wurtzite aluminum nitride (space group P6_3mc), Sc-vacancy pair (Sc_Al–V_N), charge -2, spin 1/2, about C1 symmetry, nucleus: Al with 3 N at 1.95 to 1.98 Å, 2.77 Å from the atom with the most spin by HSE06 (remark: the isotropic part lacks core polarization) => smallest-magnitude principal component of A(²⁷Al) 311 MHz, intermediate-magnitude principal component of A(²⁷Al) 315 MHz, largest-magnitude principal component of A(²⁷Al) 368 MHz
alpha-alumina, C-Hf pair (C_O–Hf_Al), charge 0, spin 1/2, about C1 symmetry, nucleus: Al with 5 O at 1.87 to 2.06 Å and 1 C at 1.91 Å, 1.91 Å from the atom with the most spin by HSE06 (remark: the isotropic part lacks core polarization) => smallest-magnitude principal component of A(²⁷Al) -35.4 MHz, intermediate-magnitude principal component of A(²⁷Al) -36.1 MHz, largest-magnitude principal component of A(²⁷Al) -37.2 MHz